[DFT-PBEsol] Fe3Ga2Al in P4/mmm (remark: without LO-TO splitting): highest phonon wavenumber at q = 0 (without LO–TO splitting) = 326 cm-1
[SevenNet-l3i5 (machine-learned potential)] antiperovskite La3InO in Pm-3m (remark: without LO-TO splitting): highest phonon wavenumber at q = 0 (without LO–TO splitting) = 261 cm-1
[hybrid DFT (HSE06)] La2NiZnC in P4/mmm (remark: without LO-TO splitting): highest phonon wavenumber at q = 0 (without LO–TO splitting) = 737 cm-1
[hybrid DFT (HSE06)] WCo3Si4 in R3 (remark: without LO-TO splitting): highest phonon wavenumber at q = 0 (without LO–TO splitting) = 478 cm-1
[hybrid DFT (HSE06)] LiSn2Br5 in P-1, on the lattice of LiSn2Cl5 (remark: without LO-TO splitting): highest phonon wavenumber at q = 0 (without LO–TO splitting) = 298 cm-1
[DFT (r2SCAN)] CoSn2 in I4/mcm, +3% [110] uniaxial strain (remark: without LO-TO splitting): highest phonon wavenumber at q = 0 (without LO–TO splitting) = 222 cm-1
[PET-OMat-S (machine-learned potential)] CsKLi2Te2 in P4mm (remark: without LO-TO splitting): highest phonon wavenumber at q = 0 (without LO–TO splitting) = 309 cm-1
[HSE03] Ba3PtAu2Sb3 in R32 (remark: without LO-TO splitting): highest phonon wavenumber at q = 0 (without LO–TO splitting) = 172 cm-1
[rVV10] ordered BCl0.5Br2.5 in Pm, pressurized to 2 GPa (remark: without LO-TO splitting): highest phonon wavenumber at q = 0 (without LO–TO splitting) = 852 cm-1
[PET-OMat-S (machine-learned potential)] CdAl2Te2Se2 in C2 (remark: without LO-TO splitting): highest phonon wavenumber at q = 0 (without LO–TO splitting) = 344 cm-1
[rVV10] CBiO3 in R-3m (remark: without LO-TO splitting): highest phonon wavenumber at q = 0 (without LO–TO splitting) = 1399 cm-1
[DFT (r2SCAN)] LuSc2S4 in C2/m (remark: without LO-TO splitting): highest phonon wavenumber at q = 0 (without LO–TO splitting) = 352 cm-1
[MACE-MPA-0 (machine-learned potential)] Ba3O2Se in P-3m1 (remark: without LO-TO splitting): highest phonon wavenumber at q = 0 (without LO–TO splitting) = 342 cm-1
[DFT-PBEsol] Na2GaI3 in Immm (remark: without LO-TO splitting): highest phonon wavenumber at q = 0 (without LO–TO splitting) = 138 cm-1
[DFT (r2SCAN)] LaCoNiAs2 in I-4m2, under uniaxial strain of -3% in the [001] direction, other dimensions fixed (remark: doubtful: it relaxed to a cell whose proportions differ from the given one's by over 8%; without LO-TO splitting): highest phonon wavenumber at q = 0 (without LO–TO splitting) = 259 cm-1
[DFT (r2SCAN)] Cd2Zn4S3Te3 in P3m1 (remark: without LO-TO splitting): highest phonon wavenumber at q = 0 (without LO–TO splitting) = 325 cm-1